Simulation summary

SmCr2Si2 (samarium chromium silicide) in No. 129 was studied in r2SCAN meta-GGA, where its D_calc equals 5.65 g/cm³, its energy relative to competing phases equals 203 meV/atom and its total density of states (TDOS) at EF equals 0.38 per eV per atom. Y2NbO5 in Pnma was studied in r2SCAN meta-GGA, where its net spin moment equals 0.00 μ_B/atom. Sr2CaSbN in No. 123 was studied in HSE06 with spin-orbit coupling, where its theoretical band-gap energy equals 0.70 eV. Within r²SCAN+rVV10, Ag2ZnCoS3 in C2 is found to have a theoretical band-gap energy of 1.20 eV. Cu6Si8CO22F4 in No. 2 was studied in r²SCAN+U+rVV10, where its D_calc equals 3.34 g/cm³ and its energy relative to competing phases equals 24 meV/atom. Ni2GaO4 (nickel gallium oxide) in No. 227 was studied in r²SCAN+U, where its volume per atom equals 9.9 Å³/atom. Ni2Ga2O5 in P-1 was studied in r²SCAN+U, where its theoretical band-gap energy equals 2.32 eV. Within r2SCAN meta-GGA, Al2S3 (aluminum sulfide) in No. 62 is found to have a rigidity modulus of 27 GPa and a Young's modulus of 68 GPa.